DFT results

When the (11-20) facet of rhombohedral Sn₄GeTe₅ (R-3m) (4.4 Å thin film) is calculated with PBEsol, the nearest-neighbor distance averaged over all atoms is 2.886 angstrom, the vertical distance between the film's topmost and bottommost nuclei is 2.341 angstrom and the smallest interatomic separation is 2.758 angstrom.

When a neutral Pd vacancy (site 3 of 5) in Pd12AuIn3 (P4/mmm) (32-atom cell) is calculated with rev-vdW-DF2, the electronic density of states near the Fermi level (within about 0.4 eV) is 0.812 states/eV per atom.

When the (110) facet of tetragonal Gd₂AgZn (P4/mmm) (5.1 Å thin film) is calculated with HISS (remark: doubtful: it includes the strain energy of another functional's geometry), the surface formation energy is 1.01 J/m².

We ran r2SCAN on monoclinic MgLi₂SiSe₂S₂ (C2) and found that its heat of formation is -1.23 eV/atom.